Simulation summary

gaseous PtOF2⁺, doublet, cation of: difluorooxoplatinum by ωB97X-D3(BJ) → ZPE correction 0.189 eV
gaseous P2, name: diphosphorus by ωB97X-D3(BJ) → ZPE correction 0.054 eV, harmonic wavenumber (ωe) 879 1/cm
gaseous Fe(CO)4(PH3), name: tetracarbonyl(phosphine)iron by ωB97X-D3(BJ) → ZPE correction 1.731 eV
gaseous TaF5(NHMe2)⁺, doublet, in loosely held pieces, cation of: (dimethylamine)pentafluorotantalum by ωB97X-D3(BJ) → ZPE correction 2.799 eV
gaseous GeBrI⁻, doublet, anion of: bromoiodogermylene by ωB97X-D3(BJ) → ZPE correction 0.031 eV
gaseous AlH(SiMe3)⁺, singlet, cation of: hydrido(trimethylsilyl)aluminium by ωB97X-D3(BJ) → ZPE correction 3.227 eV
gaseous Zn(OiPr)2⁺, doublet, cation of: diisopropoxozinc by ωB97X-D3(BJ) → ZPE correction 5.291 eV
gaseous PClBr2⁺, doublet, cation of: dibromochlorophosphine by ωB97X-D3(BJ) → ZPE correction 0.130 eV
gaseous Ga(allyl)3⁺, doublet, cation of: tris(allyl)gallium by ωB97X-D3(BJ) → ZPE correction 5.752 eV
gaseous TaCl5(CO)⁺, doublet, cation of: carbonylpentachlorotantalum by ωB97X-D3(BJ) → ZPE correction 0.394 eV, min. harmonic vib. freq. 65 1/cm, maximum harmonic vibrational wavenumber 2343 1/cm
gaseous CpH, name: cyclopentadiene by ωB97X-D3(BJ) → ZPE correction 2.546 eV
gaseous GaH2(NEtMe), name: (ethylmethylamido)dihydridogallium by ωB97X-D3(BJ) → ZPE correction 3.402 eV